First-principles data

Sr4V4O11 (space group Pm) by r²SCAN+U shifted to the HSE06 gap => refractive index at 589 nm (at 45° from a) 2.49, refractive index at 589 nm (at 44° from c) 3.40, refractive index at 589 nm (along b) 5.12
Cs2CeSm2S6 (space group C2/m) by r²SCAN+rVV10 shifted to the HSE06 gap => refractive index at 589 nm (perpendicular to the ab plane) 2.14, refractive index at 589 nm (along a) 2.40, refractive index at 589 nm (along b) 2.41
Rb2CuPu3O12 (space group P-1) by r²SCAN shifted to the HSE06 gap => refractive index at 589 nm (at 43° from c) 2.16, refractive index at 589 nm (at 28° from b) 2.33, refractive index at 589 nm (at 3° from a) 2.51
K2FeSnCl6 (space group P-1) by r²SCAN+U+rVV10 shifted to the HSE06 gap => refractive index at 589 nm (at 39° from a) 1.93, refractive index at 589 nm (at 25° from b) 1.95, refractive index at 589 nm (at 55° from c) 1.96
Li6BeO4 (space group P63mc) by r²SCAN shifted to the HSE06 gap => refractive index at 589 nm (across c) 1.65, refractive index at 589 nm (along c) 1.64
LaHP2O7·3H2O (space group Aea2) by r²SCAN+rVV10 shifted to the HSE06 gap => refractive index at 589 nm (along a) 1.60, refractive index at 589 nm (along b) 1.57, refractive index at 589 nm (along c) 1.58
Cu2ZnGeTe2S2 (space group C2) by r²SCAN shifted to the HSE06 gap => refractive index at 589 nm (along b) 3.04, refractive index at 589 nm (along c) 3.05, refractive index at 589 nm (perpendicular to the bc plane) 3.84
KSr2AcTe4 (space group P2/m) by r²SCAN+rVV10 shifted to the HSE06 gap => refractive index at 589 nm (at 40° from c) 2.55, refractive index at 589 nm (along b) 2.58, refractive index at 589 nm (at 21° from a) 2.65
KTl2CeOF5 (space group I4mm) by r²SCAN shifted to the HSE06 gap => refractive index at 589 nm (across c) 1.66, refractive index at 589 nm (along c) 1.75
LiScVCl6 (space group P-31c) by r²SCAN+U shifted to the HSE06 gap => refractive index at 589 nm (across c) 1.91, refractive index at 589 nm (along c) 1.84
erbium manganite (space group P63cm) by r²SCAN+U shifted to the HSE06 gap => refractive index at 589 nm (across c) 2.16, refractive index at 589 nm (along c) 2.21
Al2Te2IBr (space group Cm) by r²SCAN+rVV10 shifted to the HSE06 gap => refractive index at 589 nm (along c) 2.26, refractive index at 589 nm (along a) 2.30, refractive index at 589 nm (along b) 2.39